Calculated properties

Formula, System, Method, Remark, Result
CH3C(CH2)OH(a) → CH3C(CH)OH(a) + H(a) on RuAl(110)-Al/Ru, -, optB88-vdW//rev-vdW-DF2, the same calculation in rev-vdW-DF2 missed its lab check, activation energy from the adsorbed reactant 0.20 eV; transition-state energy referenced to the vapour-phase reactant -1.11 eV
"SiH3CH3(ads) → SiH2CH3(ads) + H(ads) on Mo3Si(110) (Si termination, C precoverage 11.1 nm⁻²)", 1.35 nm² of surface per periodic cell, rev-vdW-DF2, this method missed its lab check on clean surfaces' barriers; the surface itself rearranges; the layer rearranges into a lower form than its reference; an adsorbed state may be short-lived; it may split as it lands; the layer has a lower arrangement that the search missed; counts from the reactant's rearranged layer; may include a further rebuilding of the surface, activation energy from the adsorbed reactant 0.49 eV
dissociation of adsorbed CCHCHCCHC into adsorbed CHCCHCHC and adsorbed carbon on the Mo/Si-terminated tetragonal MoSi2(110) surface, -, RPBE//rev-vdW-DF2, -, activation energy from the adsorbed reactant 1.91 eV
the reaction Rh(C2H4)2(acac)* → Rh(C2H4)2* + acac* on Rh(111) precovered with 10.2 H per nm², "1.57 nm² cell, acac: acetylacetonate", RPBE//rev-vdW-DF2, "the reactant is unbound in this method, so this means little", activation energy from the adsorbed reactant 0.43 eV
the reaction cyclo[C(CH2CH3)(SiH3)CHCHCHCH]* → (EtCp)* + SiH3* on Co/Si-terminated CoSi2(110), -, RPBE//rev-vdW-DF2, "a lower path, on which other bonds change too, may exist; it probably has a faster way to split", activation energy from the adsorbed reactant 2.43 eV; transition-state energy referenced to the vapour-phase reactant 2.27 eV
the reaction SiH3Cl* → SiH3* + Cl* on Ni-terminated δ-Ni2Si(100) (axes b < a < c) precovered with 2.9 PF3 per nm², 1.05 nm² cell, RPBE//rev-vdW-DF2, "an adsorbed state may be short-lived; it may split as it lands; the barrier may be too high, as the path starts above the reactants' lowest state; the layer rearranges into a higher form than its reference, and a lower one may exist", activation energy from the adsorbed reactant 0.96 eV
decomposition of adsorbed CCHCC(O)CH2CH2CC to adsorbed CH2C(O)CCHC and adsorbed CH2CC on the Ir(100) surface, -, optB88-vdW//rev-vdW-DF2, the same calculation in rev-vdW-DF2 missed its lab check, activation energy from the adsorbed reactant 1.28 eV
the reaction PF2* → PF* + F* on Si-terminated Mo5Si3(110), -, r²SCAN+rVV10//rev-vdW-DF2, the same calculation in rev-vdW-DF2 missed its lab check, activation energy from the adsorbed reactant 0.93 eV
reaction Al(N(CH3)2)3I* → Al(N(CH3)2)3* + I* on Al-terminated D023-ZrAl3(110), -, rev-vdW-DF2, this method missed its lab check, activation energy from the adsorbed reactant 0.55 eV
decomposition of adsorbed SiH2I2 to adsorbed SiH2I and adsorbed I on silicon-terminated NbSi2(10-12) with 13.7 preadsorbed silicon atoms per square nanometer, 1.53 nm² of surface per periodic cell, optB88-vdW//rev-vdW-DF2, the same calculation in rev-vdW-DF2 missed its lab check on clean surfaces' barriers; the layer has a lower arrangement that the search missed, activation energy from the adsorbed reactant 0.25 eV; transition-state energy referenced to the vapour-phase reactant -0.52 eV
reaction Ni(tmeda)Cl2* → NiCl2* + tmeda* on Al/Ni-terminated NiAl(110) precovered with 11.0 H per nm², "1.64 nm² cell, tmeda: tetramethylethylenediamine", optB88-vdW//rev-vdW-DF2, "the same calculation in rev-vdW-DF2 missed its lab check on clean surfaces' barriers; only an estimate, as no saddle converged", activation energy from the adsorbed reactant 0.67 eV
reaction Al(C2H5)2(EtCp)* → Al(C2H5)2* + (EtCp)* on Al-terminated Ni2Al3(10-11), -, rev-vdW-DF2, "this method missed its lab check; an adsorbate's ring lies on the surface, and has nearly left its metal", activation energy from the adsorbed reactant 0.00 eV
breakdown of CH2C(CH)CH2 already adsorbed on Hf/N-terminated HfN(100) into CH2CCH* and CH2*, -, RPBE//rev-vdW-DF2, -, activation energy from the adsorbed reactant 1.72 eV
reaction Al(CH3CH(CH2)CH3)2(iPr-amd)* → Al(CH3CH(CH2)CH3)(iPr-amd)* + CH3CH(CH2)CH3* on Al/Cu-terminated η2-CuAl(001) (axes b < c < a), "iPr-amd: N,N'-diisopropylacetamidinate", optB88-vdW//rev-vdW-DF2, the same calculation in rev-vdW-DF2 missed its lab check, activation energy from the adsorbed reactant 0.31 eV; transition-state energy referenced to the vapour-phase reactant -1.35 eV
the reaction ScCp2Cl* → ScCp2* + Cl* on Al/Sc-terminated Al3Sc(111) precovered with 6.9 Cl per nm², 2.03 nm² cell, r²SCAN+rVV10//rev-vdW-DF2, "the same calculation in rev-vdW-DF2 missed its lab check on clean surfaces' barriers; an adsorbed state may be short-lived; the barrier may be too high, as the path starts above the reactants' lowest state", activation energy from the adsorbed reactant 0.74 eV
reaction Ti(N(CH3)2)2Cl2* → Ti(N(CH3)2)2Cl* + Cl* on Al-terminated γ-TiAl(110) precovered with 6.6 H per nm², 1.37 nm² of surface per periodic cell, RPBE//rev-vdW-DF2, the layer rearranges into a lower form than its reference; counts from the reactant's rearranged layer, activation energy from the adsorbed reactant 0.41 eV